Calculated properties

Compound & Symmetry & lab value & Functional & Result \\
\hline
MgV4O10 & Amm2 & - & r2SCAN+U & hole effective mass along the b axis 4.2 m0 \\
Rb4CdBr6 & R-3c & - & r2SCAN+rVV10 & effective mass of holes in the a–b plane 5.7 m0; effective mass of holes in the c direction 16 m0 \\
YAl3Cl12 & P3112 & - & r2SCAN+rVV10 & effective mass of holes in the a–b plane 32 m0 \\
Tl3UNp2Te6 & C2/m & - & r2SCAN+rVV10 & hole effective mass m_h* at 3° from [100] 0.66 m0; hole effective mass along the b axis 0.79 m0; hole effective mass at 3° from the normal to the ab plane 8.1 m0 \\
C10H14B2Cl4N2O4Pt & P-1 & - & r2SCAN+rVV10 & hole effective mass m_h* at 2° from [100] 4.4 m0; hole effective mass at 13 degrees from the crystallographic c direction 27 m0 \\
SnV2Br6 & C2/m & - & r2SCAN+U+rVV10 & hole effective mass along the b axis 2.8 m0; m_h at 4° to the (100) plane normal 3.0 m0; hole effective mass at 4 degrees from the crystallographic c direction 4.9 m0 \\
Ti3TeI4Br3 & P3m1 & - & r2SCAN+U+rVV10 & effective mass of holes in the a–b plane 2.1 m0; effective mass of holes in the c direction 19 m0 \\
wurtzite zinc selenide & - & ZnSe (F-43m): hole mass = 0.6 m_e (density-of-states); ZnSe (phase not stated): hole mass = 0.6 m_e (300 K, zincblende and wurtzite not distinguished) & r2SCAN & effective mass of holes in the a–b plane 0.85 m0; effective mass of holes in the c direction 1.3 m0 \\
Ra4ZrRu3O12 & R-3m & - & r2SCAN & effective mass of holes in the a–b plane 12 m0; effective mass of holes in the c direction 7.3 m0 \\
Cu2HgSiSe2S2 & Fmm2 & - & r2SCAN & hole effective mass along the b axis 0.63 m0; effective mass of holes in the c direction 1.0 m0; hole effective mass along the a axis 1.6 m0 \\
CuAsF5 & C2/c & - & r2SCAN+rVV10 & hole effective mass at 8° from the normal to the ab plane 7.1 m0; hole effective mass m_h* at 8° from [100] 9.9 m0; hole effective mass along the b axis 9.9 m0 \\
Pr2PtO4 & Cmce & - & r2SCAN & effective mass of holes in the c direction 1.1 m0; hole effective mass along the b axis 1.1 m0 \\
Ca2CuCoN2 & Pmmm & - & r2SCAN & hole effective mass along the b axis 0.66 m0; hole effective mass along the a axis 3.0 m0 \\
KMnSn3O8 & Cm & - & r2SCAN+U & hole effective mass along the b axis 0.62 m0 \\
CsSnSb & P63mc & - & r2SCAN+rVV10 & effective mass of holes in the a–b plane 0.62 m0; effective mass of holes in the c direction 0.15 m0 \\
RbSeS2 & P1 & - & r2SCAN+rVV10 & hole effective mass at 4° from [10−1] 0.48 m0; hole effective mass at 21° from [1−10] 3.5 m0; hole effective mass at 17° from [011] 6.5 m0 \\